Simulation summary

formula & space group & method & electrons per atom (filled shells, K 3p) & band centre from the valence band top (filled shells, K 3p) [eV] & electrons per atom (filled shells, Zn 3d) & band centre from the valence band top (filled shells, Zn 3d) [eV] & electrons per atom (filled shells, As 4s) & band centre from the valence band top (filled shells, As 4s) [eV] \\
\hline
K4ZnAs2 & R-3m & r²SCAN+rVV10 & 6.0 & -14.39 & 10 & -6.66 & 1.8 & -9.31 \\